First-principles data

[r2SCAN] CaTcF6 (space group R-3): E − E(P312) = -9.02 meV atom⁻¹